Computed values

When an isolated Lu⁰–Lu⁰ atom pair (collision: head-on, energy: CM frame, electronic state: lowest found) is calculated with scalar-relativistic r2SCAN (remark: not checked against measurements), the classical turning point at 1 eV is 2.172 Å, the classical turning point at 3 eV is 1.991 Å, the classical turning point at 10 eV is 1.717 Å, the classical turning point at 30 eV is 1.459 Å, the classical turning point at 100 eV is 1.191 Å and the classical turning point at 300 eV is 0.966 Å.